Calculated properties

polar orthorhombic (space group No. 29) Hf0.5Zr0.5O2 co-substituted with Y (3.12% of cation sites) and Gd (3.12% of cation sites) plus compensating O-site vacancies (1.56% of O sites) (unstressed, disorder represented by a single Hf15Zr15YGdO63 quasirandom cell) was studied in DFT (PBEsol) (remark: not checked against measurements), where its cell parameter a equals 5.256 angstrom, its lattice parameter b equals 5.050 angstrom and its c-axis lattice constant equals 5.085 angstrom. substitutional Co on the N site (Co_N) in freestanding monolayer h-BN was studied in rev-vdW-DF2, where its charge state with the lowest formation energy at midgap EF equals 0.00 e. Within HISS, an N dangling bond (backed by two Si) near the interface of Si2N2O on Si(001) (4.7 Å into the amorphous Si2N2O from interface 2, total charge 0, reaction: N-H + H′2 → N-H′ + HH′) (remark: one path at one site in one model; not checked against measurements) is found to have a forward activation energy of 2.96 eV, a reverse activation energy of 2.96 eV and a reaction energy (negative = exothermic) of 0.00 eV. Within HSE06+rVV10 on r²SCAN+rVV10 geometries, Ag/1H-WS2 free-standing monolayer with one S2 double vacancy, both S atoms of a column removed (one Ag atom) (remark: the same calculation in r2SCAN+rVV10 missed its lab check) is found to have an adsorption energy at the most stable site, relative to the isolated atom (positive = bound) of 2.26 eV, a transition-state energy relative to the isolated atom, for passage through the sheet of 2.74 eV, an energy of the lowest-energy site referenced to the adatom on the pristine sheet of -1.69 eV and an ETS for penetration vs. adatom on the pristine sheet of 3.31 eV. Within LAK on r²SCAN geometries, an O atom (bonded to 2 In and 1 Ga; 3.12 Å from the defect) at an O vacancy (charge 0; the missing O was bonded to 2 In, 1 Ga and 1 Zn; nearest metals Zn at 1.8 Å, In at 1.9 Å, In at 2.7 Å, Ga at 3.3 Å and Ga at 3.5 Å) in a-InGaZnO4 (cooling rate 270 K/ps) (remark: such values missed their lab check; a learned potential made the glass; includes a lasting rearrangement of the glass) is found to have a NQCC C_Q for ¹⁷O of 5.67 MHz. An In atom (bonded to 5 O and 1 H; to 6 O without the defect; 1.85 Å from the defect) at an O vacancy holding one H (charge -1; as H on metal; the missing O was bonded to 2 In and 2 Zn; nearest metals Ga at 1.6 Å, In at 1.6 Å, Zn at 2.1 Å, Ga at 3.2 Å and Zn at 3.4 Å) in amorphous InGaZnO_x (In/Ga/Zn molar ratio 3/1/1) was studied in HSE06 on r²SCAN geometries (remark: such values missed their lab check, which had only other elements; a learned potential made the glass; it may ionize in a larger cell; metals trap two of the electrons, and in HSE06 such forms are almost never as stable as charge +1), where its ¹¹⁵In quadrupole coupling C_Q (eQV_zz/h) equals -142 MHz. Within HSE06-D3//r²SCAN+rVV10, AlMe2Cl adsorbed on α-cristobalite SiO2(101) with 4.9 Si-H per nm² (0.61 intact molecules per nm²) (remark: not checked against measurements) is found to have an adsorption energy with respect to 1/2 (AlMe2Cl)2(g) of -0.06 eV. Within r²SCAN+rVV10//rev-vdW-DF2, the AlH3Br* + TiBr3* ⟶ TiHBr3* + AlH2Br* step at the Al-terminated γ-TiAl (110) slab (remark: the same calculation in rev-vdW-DF2 missed its lab check; a bond is so stretched that an adsorbate may be little more than its pieces; the energy of spin polarization is rev-vdW-DF2's; the slab's lower magnetic state isn't used; further bonds break past the saddle) is found to have an activation barrier with respect to the separately adsorbed reactants of 0.10 eV. Within transition-state theory on RPBE//r²SCAN+rVV10, the reaction SiHCl3(g) → SiHCl2* + Cl* (dissociative adsorption; the two halves go to the two atoms of one dimer) at whichever two nearby dimer atoms give the lowest path (bare Ge and bare Ge) on clean Si(001)-(2×1) capped with a single atomic layer of Ge (cell cross-section 2.36 nm² parallel to the surface) (remark: r2SCAN+rVV10 missed its lab check on barriers) is found to have a decadic logarithm of the rate per available site in 1/s, from the gas phase over the barrier, at 1 Torr and 400 °C of -4.6, a decadic logarithm of the rate per available site in 1/s, from the gas phase over the barrier, at 1 Torr and 600 °C of -3.3, a decadic logarithm of the rate per available site in 1/s, from the gas phase over the barrier, at 1 Torr and 800 °C of -2.4 and a decadic logarithm of the rate per available site in 1/s, from the gas phase over the barrier, at 1 Torr and 1000 °C of -1.8. polar orthorhombic (Pca21) HfO2 with Dy on 18.8% of the cation sites and compensating vacancies on 4.69% of the O sites (stress-free, one quasi-random Hf26Dy6O61 cell) was studied in hybrid DFT (HSE06) (remark: not checked against measurements; the polar phase is strongly distorted; 4f levels left out), where its computed bandgap (counting any defect levels) equals 5.52 eV. Within G0W0 from r²SCAN + r²SCAN relaxation energies, a Na_Ta center in B-Ta2O5 (remark: the host's gap is unsure; the carriers probably lie mostly on the host's atoms; a doubtful quasiparticle; not converged with the cell's size; not checked against measurements) is found to have an acceptor level (0/−1) above Ev of 2.02 eV. an isolated Li⁰–Cu⁰ atom pair (in the lowest electronic state located) was studied in scalar-relativistic r²SCAN, where its energy gap between the two lowest electronic configurations found at 0.07 Å equals 0.72 eV, its energy gap between the two lowest electronic configurations found at 0.1 Å equals 0.73 eV, its energy gap between the two lowest electronic configurations found at 0.125 Å equals 0.70 eV, its energy gap between the two lowest electronic configurations found at 0.15 Å equals 0.65 eV, its energy gap between the two lowest electronic configurations found at 0.2 Å equals 0.40 eV and its energy gap between the two lowest electronic configurations found at 0.25 Å equals 0.23 eV.